1. Si migration along Si¹⁺–Si¹⁺–O at the Si(111)/SiO₂ interface (model A, entry 16, Si–Si bond length 2.30 Å, Si–O–Si angle 135°): HSE06 hybrid DFT (remark: the structure didn't stay intact) defect formation energy E_form, taking the atom in crystalline silicon as the reference 3.34 eV, site energy difference (final site minus initial site) -1.50 eV, hopping barrier 0.903 eV
2. carbon jump along the Si²⁺–O–Si⁴⁺ bridge at a rough interface between Si(001) and SiO₂ (across 26, Si–O–Si angle of 159°): PET-MAD (a learned potential) defect formation energy E_form, taking the atom in crystalline silicon as the reference 3.98 eV, site energy difference (final site minus initial site) 0.137 eV, hopping barrier 0.137 eV
3. Si hopping along C(for Si³⁺)-O-Si⁴⁺ at a Si(001)/SiO2 interface, model A (across 4: Si-O-Si 131°) at +5.0% strain: PET-MAD (a learned potential) defect formation energy E_form, taking the atom in crystalline silicon as the reference 2.32 eV, site energy difference (final site minus initial site) 1.51 eV
4. Si⁰ → Si²⁺ → O hop of Ge in Si(001)/SiO₂ interface model B (entry 12, d_Si-Si = 2.34 Å, θ_Si-O-Si = 138°, strain ε = +4.0%): PET-MAD (a learned potential) defect formation energy E_form, taking the atom in crystalline silicon as the reference 3.42 eV, site energy difference (final site minus initial site) -0.847 eV
5. Sb hopping along Si⁰-Si²⁺-O at a thick Si(001)/SiO2 interface, model C (entry 30: Si-Si 2.33 Å, Si-O-Si 141°) at +5.0% strain: PET-MAD (a learned potential) defect formation energy E_form, taking the atom in crystalline silicon as the reference 2.07 eV, site energy difference (final site minus initial site) -0.0782 eV